We ran LDA on the (001) surface of Fe3Ni2 (space group Immm) (13.1 Å film) (remark: doubtful: it includes the strain energy of another functional's geometry) and found that its surface energy is 2.84 J/m².
We ran PBE on the tantalum hafnium titanium silicide Ta3HfTi4Si8 (space group Pmm2) and found that its N(E) within ~0.4 eV of E_F is 0.597 states/eV per atom.
When caesium oxide(11-20) (space group R-3m) (4.2 Å slab) is calculated with PBE, the surface energy is 0.08 J/m².
When zinc-blende aluminium phosphide(110) (space group F-43m) (5.8 Å slab) is calculated with LDA, the theoretical E_g is 0.34 eV. Measurements on bulk AlP (zincblende, F-43m) find a band gap of 2.45 eV (298 K, indirect).
We ran PBEsol on a (010) slab of Mn-Fe-Co compound MnFeCo2 (space group Imm2) (4.0 Å slab) and found that its theoretical E_g is 0.00 eV.
When rock-salt silver(I) iodide(110) (6.3 Å slab) is calculated with PBEsol, the theoretical lowest direct band-gap energy E_dir is 0.460 eV. Experiment gives bulk AgI (wurtzite, P63mc) a band gap of 2.8 eV (300 K).
We ran PBE on SiSn(11-20) (space group R-3m) (H-passivated thin film, t = 4.2 Å) and found that its film thickness t between the outermost non-hydrogen atom centers is 2.305 Å and its minimum interatomic distance excluding H atoms is 2.369 Å.
When a neutral Si vacancy (site 1 of 4) in Si4GeC3 (space group Cm) (32-atom cell, μ_i = μ_i(pure element)) is calculated with PBE (remark: doubtful), the ΔE_f is -0.20 eV.